(11$\bar{2}$0) Ni$_{2}$Ac surface (#191), no spin; GGA-PBE; electron work function 3.25 eV
Mn2TeI2 (P-3m1); r²SCAN+rVV10; theoretical density 4.61 g/cm³; energy of cohesion 2.87 eV per atom
PdSr$_{2}$As$_{2}$ (#71); r2SCAN meta-GGA; volume per atom 25.0 Å³/atom
full-Heusler FeCo$_{2}$Ge; r2SCAN meta-GGA; theoretical density 8.82 g/cm³; decomposition energy (negative if stable) -23 meV atom⁻¹; energy of cohesion 4.70 eV per atom; density of states at the Fermi energy 0.15 per eV per atom
D022 NbAl3 (I4/mmm), (112) surface; PET-MAD; energy of the H$_{2}$ dissociation transition state, optimised and evaluated with a machine-learned interatomic potential -0.56 eV; non-dissociative H$_{2}$ adsorption energy for structures optimised and evaluated with a machine-learning interatomic potential -0.78 eV; co-adsorption energy of neighbouring H$_{2}$ fragments from a machine-learning interatomic potential at its own optimised geometries -1.16 eV
MgCdSe2 on Ga3InAs4 at +0.8% strain, cation first; GGA-PBEsol; absolute value of the barrier strain 3.27 %
MoNbCuS$_{4}$ (#6); r2SCAN meta-GGA; volume per atom 17.6 Å³/atom
PdMgLi (#129); r2SCAN meta-GGA; magnetic moment 0.00 μB per atom
VKTeO$_{6}$ (#11); r²SCAN+U; ΔE$_{f}$ -1.77 eV per atom
RhSbF$_{8}$ (#2); r²SCAN+rVV10; ΔE$_{f}$ -2.18 eV per atom
TmAsS (#62); r2SCAN meta-GGA (remark: 4f moments left out); magnetic moment 0.00 μB per atom
Bi$_{2}$SrO$_{6}$ (#162); HSE06 hybrid DFT; calculated smallest direct gap 2.90 eV